According to HSE06, triclinic Rb2InBiBrCl5 in P1 has a mean nearest-neighbor distance d_NN(Br) of 2.898 Å.

At the PBEsol level, triclinic CsYIn2Br5Cl in P1 shows a mean nearest-neighbor distance d_NN(Br) of 2.790 Å.

At the HSE06+D3 level, monoclinic HfCl2Br2 in P2/c shows a mean nearest-neighbor distance d_NN(Br) of 2.449 Å.

According to r2SCAN, orthorhombic Cs2SeF2Br3Cl in Fmm2 has a mean nearest-neighbor distance d_NN(Br) of 2.605 Å.

According to r2SCAN, monoclinic CaTlInBr3Cl in Cm has a mean nearest-neighbor distance d_NN(Br) of 2.900 Å and a mean nearest-neighbor distance d_NN(Cl) of 2.693 Å.

At the r2SCAN+D3(BJ) level, triclinic Na2PtI4Br2 in P-1 shows a mean nearest-neighbor distance d_NN(Br) of 2.506 Å.

At the r2SCAN level, monoclinic BaHBr2 in P2/m shows a mean nearest-neighbor distance d_NN(Br) of 3.107 Å.